DFT results

| crystal | system | functional | remark | result |
|---|---|---|---|---|
| bare Rh(111) | C atom (bonded to H, 2 C and Zr; one of 5 alike) of intact adsorbed ZrCp(NMe2)3, coverage 1.01 per nm² | r2SCAN on r2SCAN+rVV10 geometries | the hole is probably overscreened in this small cell; a charge-transfer final state, so the main line may lie higher | Bader charge on C in the core-hole state, including the charge of the hole -1.29 e; ΔN_Bader of the adsorbate (core-hole state minus ground state, overestimates charge transfer) 0.79 |
| amorphous WO3 with 4.1 OH per nm² (a model of tungsten's native oxide) | (cyclopentadienyl)tris(dimethylamido)hafnium adsorbed, 1.46 nm² cell | optB88-vdW//r2SCAN+rVV10 | not checked against measurements; one patch of a glass that a learned potential made | E_ads of the molecule (negative = bound) -1.84 eV |